Task: estimate the hybrid DFT (HSE06) result for Mg6SeS2Te3 (space group P31m).
Answer: enthalpy of mixing ΔH_mix from the P3m1 end members Mg2SeTe and Mg2STe -1.145 meV atom⁻¹